Computed values

Task: estimate the r²SCAN + T-matrix and Boltzmann transport result for P_N in wurtzite aluminum nitride (P6_3mc, #186) (q = +1, 1 unpaired spin, defect density 1e20 cm⁻³, without phonon-carrier scattering) (remark: this method missed its lab check on dopants that give free carriers; leaves out scattering by the defect's spin or reorientation).
Answer: mode-averaged phonon scattering rate at 2 THz due solely to defect-induced mass disorder 0.046 ns⁻¹, mode-averaged phonon scattering rate at 3 THz due solely to defect-induced mass disorder 0.25 ns⁻¹, mode-averaged phonon scattering rate at 4 THz due solely to defect-induced mass disorder 0.88 ns⁻¹, mode-averaged phonon scattering rate at 6 THz due solely to defect-induced mass disorder 6.9 ns⁻¹, mode-averaged phonon scattering rate at 8 THz due solely to defect-induced mass disorder 21 ns⁻¹ and mode-averaged phonon scattering rate at 12 THz due solely to defect-induced mass disorder 13 ns⁻¹

Task: estimate the r²SCAN+rVV10 result for HfI4/CoSi2(111), clean surface, Si-Co-Si trilayer termination (intact molecule, surface coverage 0.91 nm^-2) (remark: not checked against measurements; at best metastable, as a reacted form is lower in r2SCAN+rVV10).
Answer: Ead (negative values indicate attraction to the surface) -2.42 eV

Task: estimate the rev-vdW-DF2 result for CH3 adsorbed on Al-terminated RuAl(100) precovered with 5.6 CH3 per nm² (supercell area of 1.07 nm²) (remark: the layer rearranges into a higher form than its reference, and a lower one may exist).
Answer: d_min(C–Al), adsorbate C to surface Al 2.00 angstrom and carbon–hydrogen bond length in the adsorbate 1.10 angstrom

Q: What does ωB97M-V//ωB97X-D3(BJ) give for the gas-phase dissociation Co(CO)2(NO)(NCMe)⁺ → Co(CO)(NO)(NCMe)⁺ + CO (NCMe: acetonitrile) (remark: not checked against measurements; far from the other functionals; spin-contaminated)?
A: The 0 K dissociation energy is 0.83 eV.

Q: What does HSE06 give for interstitial H near the interface of Al2O3 on As-terminated In0.5Ga0.5As(001) (0.3 Å into the amorphous Al2O3 from interface 2, the lower As-terminated (001) face of In0.5Ga0.5As against Al2O3, bonded to 1 O at charge +1, bonded to 2 Al at charge -1) (remark: one site in one model; a metastable level; includes a wider rearrangement of the stack; the H stays a proton, with its electrons on the stack's own atoms; its depth differs with its charge; this method missed its lab check)?
A: The ε(0/-1) − E_VBM, In0.5Ga0.5As is 0.29 eV, the depth of the (0/-1) level below the In0.5Ga0.5As conduction band minimum is 0.23 eV, the Fermi level above the amorphous Al2O3 VBM at which charge states 0 and -1 have equal formation energy is 3.88 eV and the depth of the (0/-1) defect level below the conduction band edge of amorphous Al2O3 is 1.56 eV.

Task: estimate the r²SCAN on r²SCAN+rVV10 geometries result for a C atom (in C6H16HfN2; bonded to 3 H and N; C-N 1.45 Å) of the adsorbed product of the step O-H* + O-Hf(NEtMe)3* → (O)2Hf(NEtMe)2* + HNEtMe (earlier: Hf(NEtMe)4 binds at O-H and loses NEtMe as HNEtMe) on hydroxylated monoclinic HfO2(-111), with 2.3 terminal OH and 2.3 bridging OH per nm² (coverage 0.76 per nm²) (remark: the product may have lower forms).
Answer: Bader charge on C in the ground state 0.40 e, C Bader charge (core-hole state, incl. hole charge) -0.74 e and adsorbate Bader electron gain in the core-hole state (overstates charge transfer) 0.16

Q: What does r²SCAN+rVV10 give for Pca21-phase HfO2 doped with 12.5% Y and 6.25% Ge (cation-site basis) and containing 3.12% compensating O vacancies (O-site basis) (zero external stress, random alloy modelled by one Hf26Y4Ge2O62 SQS) (remark: not checked against measurements)?
A: The lattice parameter a is 5.230 angstrom, the unit-cell parameter b is 5.064 angstrom and the lattice constant c is 5.093 angstrom.

Q: What does r2SCAN give for monoclinic (P21/c) ZrO2 with Ge on 25% of the cation sites (stress-free, one quasi-random Zr24Ge8O64 cell) (remark: not checked against measurements; the monoclinic phase is strongly distorted)?
A: The ε∞ (mean) is 4.72.

Q: What does PBE0-D3(BJ)//ωB97X-D3(BJ) give for the gas-phase dissociation TeH(OEt) → TeH + OEt (remark: not checked against measurements; a structure keeps a stray imaginary mode)?
A: The energy required to break the bond at T = 0 K is 1.86 eV.

Task: estimate the CCSD(T)//ωB97X-D3(BJ) result for the gas-phase dissociative ionization e⁻ + n-C4H10 → nBu + H⁺ + 2 e⁻ (parent molecule: butane).
Answer: reaction threshold energy from thermochemistry at 0 K 17.89 eV

Task: estimate the rev-vdW-DF2 result for dissociation of adsorbed C2H2 into 2 adsorbed CH on Rh(111) at an O precoverage of 11.9 nm⁻² (supercell area of 1.01 nm²) (remark: this method missed its lab check on clean surfaces' barriers; the layer rearranges into a higher form than its reference, and a lower one may exist; any barrier to entering the layer is left out).
Answer: saddle-point energy with respect to the gaseous reactant -0.11 eV

Q: What does LAK on r²SCAN geometries give for an O atom (bonded to 2 In, 1 Ga and 1 Zn; 3.32 Å from the defect) at an O vacancy holding two H (charge +2; as one H on metal and a hydroxyl; the missing O was bonded to 3 In; nearest metals In at 2.0 Å, In at 2.3 Å, In at 2.6 Å, In at 2.9 Å and In at 3.3 Å) in amorphous oxide with a metal composition of In:Ga:Zn = 5:1:6 (remark: such values missed their lab check; a learned potential made the glass)?
A: The ¹⁷O QCC (C_Q) is 1.70 MHz.